First-principles data

| Crystal | System | Functional | Remark | O 1s binding energy shift in the initial-state approximation, relative to the O mean in the pristine film [eV] | Initial-state O 1s core-level shift (CLS) from the same atom's binding energy in the pristine structure [eV] |
|---|---|---|---|---|---|
| reduced-density amorphous InGaZnO4 (ρ = 4.75 g cm⁻³) | O atom (bonded to 1 In and 2 Ga; 2.97 Å from the defect) at an O vacancy (charge +2; the missing O was bonded to 2 In and 1 Ga; nearest metals In at 1.9 Å, In at 2.5 Å, Ga at 2.7 Å, Ga at 3.4 Å and In at 3.8 Å) | DFT-r2SCAN | not checked against measurements; a learned potential made the glass; without the cell's charged background, about 0.2 eV higher per unit of positive charge; with the core hole its sign may differ | -0.23 | -0.42 |